First-principles data

rev-vdW-DF2 gives ordered In0.5Ga0.5Se (space group R3m, no. 160) ([1-100] axis strained uniaxially by +4.5%) a lowest optical phonon at the zone centre (negative if imaginary) of 43.52 cm⁻¹.
DFT-LDA gives a sheet of HfSSe a lowest optical phonon at the zone centre (negative if imaginary) of 109.8 cm⁻¹.
DFT (PBE) predicts that CsCl-type RuTi (+3.6% equibiaxial strain in (111)) has a lowest optical phonon at the zone centre (negative if imaginary) of 185.8 cm⁻¹.
RPBE+D3 gives rock-salt rubidium fluoride (-3% equibiaxial strain in (110)) a lowest optical phonon at the zone centre (negative if imaginary) of 133.7 cm⁻¹.
DFT-LDA gives AlSn (space group P-6m2, no. 187) ([0001] axis strained uniaxially by -4.5%) a lowest optical phonon at the zone centre (negative if imaginary) of 125.2 cm⁻¹.
DFT (PBEsol) predicts that V2MoRu (space group Fm-3m) (at 6 GPa) has a lowest optical phonon at the zone centre (negative if imaginary) of 213.0 cm⁻¹.
DFT-LDA gives potassium trisulfide (space group Pnma, no. 62) a lowest optical phonon at the zone centre (negative if imaginary) of 44.84 cm⁻¹.
DFT (PBEsol) predicts that ThTi2O6 (space group C2/c) (-1% uniaxial strain along [010]) has a lowest optical phonon at the zone centre (negative if imaginary) of 84.07 cm⁻¹, a mean electronic relative permittivity of 5.780 and a long-wavelength refractive index (mean over directions) of 2.404.